Calculated properties

We ran DFT (PBE) on NaLiTa2O6 (space group R3, #146) and found that its E_f is -2.7 eV per atom. We ran DFT (PBEsol) on Nb3Mo3C5N (space group P31m, #157) and found that its E_f is -0.3 eV per atom. When Bi4Sb4TeSe11 (space group Pm, #6) is calculated with PBE+D3(BJ), the E_f is -0.3 eV per atom. When a sheet of CdCl2 (space group R-3m) (1 layer) is calculated with PET-OMAD-S+D3(BJ) (machine-learned potential), the E_f is -1.1 eV per atom. As measured, AlP (F-43m) has a formation enthalpy of -164.5 kJ/mol (298 K, relative to white phosphorus). When wurtzite aluminum monophosphide (space group P63mc, #186) is calculated with SevenNet-l3i5+D3(BJ) (machine-learned potential), the E_f is -0.6 eV per atom. We ran MACE-MPA-0 (machine-learned potential) on Fe2CoNi2 (space group I4/mmm) and found that its E_f is 0.0 eV per atom. We ran DFT (PBE) on TaNbAsP (space group Pmm2, #25) and found that its E_f is -0.8 eV per atom. When SnPbGe2 (space group R3m) is calculated with DFT (PBE), the E_f is 0.1 eV per atom. We ran DFT-LDA on a 2D slab of TaWSe4 (space group C2/m, #12) (1 monolayer) (remark: doubtful: it includes the strain energy of another functional's geometry) and found that its E_f is -0.6 eV per atom. When La3AgSiS7 (space group P63, #173) is calculated with r2SCAN meta-GGA, the E_f is -1.9 eV per atom. When YRh5 (space group P6/mmm) is calculated with DFT (PBEsol), the E_f is -0.3 eV per atom. When Ta2NbC3 (space group Immm) is calculated with PBE+rVV10L (remark: doubtful: it includes the strain energy of another functional's geometry), the E_f is -0.7 eV per atom.